crystal & system & functional & remark & summed infrared intensity of their stretches (after the step, field normal to the surface) [km/mol] \\
\hline
a-SiO$_{2}$ surface at a coverage of 4.1 OH/nm² & cell's unreacted O-H bonds (2, held in place) around the step O-H* + (O)2HfCl2* → (O)3HfCl* + HCl (earlier: HfCl4 binds at O-H and loses Cl as HCl, then the grafted group loses Cl as HCl to another O-H), computational cell 1.5 nm² in area & PBEsol Born charges & not checked against measurements; one small patch, and a learned potential made the glass; the product may have lower forms; rough, from few k-points & 16 \\
H-passivated Si(100)-2×1 surface made up of H–Si–Si–H dimers & cell's unreacted Si-H bonds (7, held in place) around the step Si-H* + SiMe3(NMe2) → Si-SiMe3* + HNMe2, computational cell 1.2 nm² in area & PBEsol Born charges & not checked against measurements; the product may have lower forms; rough, from few k-points & 77 \\
otherwise H-passivated (110) surface of Ge & cell's unreacted Ge-H bonds (8, held in place) around the step Si2H6(g) → Si2H5* + H* (at two bonded surface atoms (bare Ge and bare Ge)), computational cell 1.4 nm² in area & PBEsol Born charges & not checked against measurements; the product may have lower forms; rough, from few k-points & 90 \\
(0001)-oriented β-Si$_{3}$N$_{4}$ with 6.0 NH$_{2}$ and 6.0 NH surface species per nm² & cell's unreacted N-H bonds (23, held in place) around the step N-H* + SiH2I2 → N-SiH2I* + HI, computational cell 1.5 nm² in area & PBEsol Born charges & not checked against measurements; the product may have lower forms; rough, from few k-points & 209 \\